Simulation summary

CoSi (cobalt monosilicide) (P2$_{1}$3, #198), randomly placed interstitial N atoms, c = 6.2/100 per lattice site; DFT-PBEsol; density ρ 6.58 g cm⁻³; (V − V$_{perfect}$)/V$_{perfect}$ at equal number of lattice sites (uncertainty ≥ 0.5 pp) 6.1 %
Mo2N (I41/amd), randomly placed O atoms on N sites, 6.2 per 100 lattice sites, or 19% of the N sites; DFT-PBEsol (remark: the perfect host distorts too; even the perfect host changes shape in PBEsol, so it may not keep this structure); density ρ 9.63 g cm⁻³; (V − V$_{perfect}$)/V$_{perfect}$ at equal number of lattice sites (uncertainty ≥ 0.5 pp) -0.3 %